We ran DFT-r2SCAN on NaBeAsO4 (space group I-4) and found that its electronic permittivity is 2.62, its lowest optical vibration at Γ is 132 cm⁻¹ and its highest vibration at Γ, with the longitudinal shift is 981 cm⁻¹.
We ran DFT-r2SCAN on O5Pb3Ti (space group Pmc21) and found that its electronic permittivity is 5.79, its lowest optical vibration at Γ is 29 cm⁻¹ and its highest vibration at Γ, with the longitudinal shift is 799 cm⁻¹.